Calculated properties

- K2SeSO8 (P1): HSE06 hybrid DFT (remark: doubtful: it relaxed to a cell whose proportions differ from the given one's by over 8%) mean atomic volume 17.4 Å³/atom